Calculated properties

MgS14Si2Y6 (space group P3) was studied in DFT-r2SCAN, where its stiffness coefficient c15 equals -1.6 GPa.
CaS4Sb2 (space group C2) was studied in r²SCAN+rVV10 and r²SCAN, where its stiffness coefficient c46 equals -0.6 GPa.
K2S3 (space group Cmc21) was studied in r²SCAN+rVV10 and r²SCAN, where its stiffness coefficient c11 equals 44.5 GPa, its stiffness coefficient c12 equals 18.6 GPa, its stiffness coefficient c13 equals 12.1 GPa, its stiffness coefficient c22 equals 31.7 GPa, its stiffness coefficient c23 equals 13.9 GPa and its stiffness coefficient c33 equals 31.8 GPa.
CaLaMgO6Ta (space group Pc) was studied in DFT-r2SCAN, where its stiffness coefficient c11 equals 276 GPa, its stiffness coefficient c12 equals 101 GPa, its stiffness coefficient c13 equals 107 GPa, its stiffness coefficient c22 equals 244 GPa, its stiffness coefficient c23 equals 98.6 GPa and its stiffness coefficient c33 equals 253 GPa.
Within DFT-r2SCAN, MgPtO3 (space group R3c) is found to have a stiffness coefficient c11 of 319 GPa, a stiffness coefficient c12 of 142 GPa, a stiffness coefficient c13 of 157 GPa, a stiffness coefficient c33 of 268 GPa, a stiffness coefficient c44 of 134 GPa and a stiffness coefficient c14 of -26.5 GPa.
O4Pr4Se3 (space group Amm2) was studied in DFT-r2SCAN, where its stiffness coefficient c44 equals 47.5 GPa, its stiffness coefficient c55 equals 9.3 GPa and its stiffness coefficient c66 equals 49.5 GPa.
Within r²SCAN+rVV10 and PBEsol+U, MnSeTe4Zn4 (space group I-4) is found to have a stiffness coefficient c11 of 76.8 GPa, a stiffness coefficient c12 of 37.6 GPa, a stiffness coefficient c13 of 43.4 GPa, a stiffness coefficient c33 of 72.1 GPa, a stiffness coefficient c44 of 29.8 GPa and a stiffness coefficient c66 of 24.3 GPa.
Within r²SCAN+rVV10 and r²SCAN, Sr2SnS4 (space group Ama2) is found to have a stiffness coefficient c44 of 18.9 GPa, a stiffness coefficient c55 of 15.8 GPa and a stiffness coefficient c66 of 21.8 GPa.
Within r²SCAN+rVV10 and r²SCAN, ordered Mg0.5Zn0.5Se (space group Cm) is found to have a stiffness coefficient c11 of 99.6 GPa, a stiffness coefficient c12 of 33.8 GPa, a stiffness coefficient c13 of 43.2 GPa, a stiffness coefficient c22 of 95.4 GPa, a stiffness coefficient c23 of 45.5 GPa and a stiffness coefficient c33 of 88.0 GPa.
CaZnSi2N4 (space group I-4) was studied in DFT-r2SCAN, where its stiffness coefficient c11 equals 327 GPa, its stiffness coefficient c12 equals 98.3 GPa, its stiffness coefficient c13 equals 146 GPa, its stiffness coefficient c33 equals 163 GPa, its stiffness coefficient c44 equals 134 GPa and its stiffness coefficient c66 equals 77.2 GPa.
MgGaAlTe2Se2 (space group C2) was studied in r²SCAN+rVV10 and r²SCAN, where its stiffness coefficient c44 equals 29.7 GPa, its stiffness coefficient c55 equals 15.2 GPa, its stiffness coefficient c66 equals 27.9 GPa, its stiffness coefficient c15 equals -1.9 GPa, its stiffness coefficient c25 equals -0.5 GPa and its stiffness coefficient c35 equals 1.3 GPa.
FeO3Ti (space group Cc) was studied in r²SCAN+U and HSE06, where its stiffness coefficient c44 equals 61.7 GPa, its stiffness coefficient c55 equals 63.4 GPa, its stiffness coefficient c66 equals 80.3 GPa, its stiffness coefficient c15 equals -26.1 GPa, its stiffness coefficient c25 equals 8.7 GPa and its stiffness coefficient c35 equals -6.8 GPa.
Within DFT-r2SCAN, AsO4TlZn (space group P21) is found to have a stiffness coefficient c11 of 66.9 GPa, a stiffness coefficient c12 of 27.8 GPa, a stiffness coefficient c13 of 36.1 GPa, a stiffness coefficient c22 of 85.2 GPa, a stiffness coefficient c23 of 27.9 GPa and a stiffness coefficient c33 of 50.3 GPa.
Within DFT-r2SCAN, t-Na3PS4 is found to have a stiffness coefficient c11 of 52.4 GPa, a stiffness coefficient c12 of 11.0 GPa, a stiffness coefficient c13 of 17.6 GPa, a stiffness coefficient c33 of 42.8 GPa, a stiffness coefficient c44 of 1.1 GPa and a stiffness coefficient c66 of 13.4 GPa.
HgK2Se4Sn (space group I-42m) was studied in r²SCAN+rVV10 and r²SCAN, where its stiffness coefficient c11 equals 44.5 GPa, its stiffness coefficient c12 equals 14.6 GPa, its stiffness coefficient c13 equals 11.8 GPa, its stiffness coefficient c33 equals 71.4 GPa, its stiffness coefficient c44 equals 12.1 GPa and its stiffness coefficient c66 equals 13.7 GPa.
AgPSe2 (space group P212121) was studied in r²SCAN+rVV10 and r²SCAN, where its stiffness coefficient c44 equals 11.7 GPa, its stiffness coefficient c55 equals 9.6 GPa and its stiffness coefficient c66 equals 7.1 GPa.